DFT results

formula  symmetry  functional  shear modulus (Hill average) [GPa]  Young's modulus (Hill average) [GPa]  elastic constant C11 [GPa]  elastic constant C12 [GPa]  elastic constant C13 [GPa]  elastic constant C33 [GPa]
rhombohedral CaTl2PbBr6  R3, No. 146  DFT-r2SCAN  5.90  16.21  33.49  23.01  17.45  20.76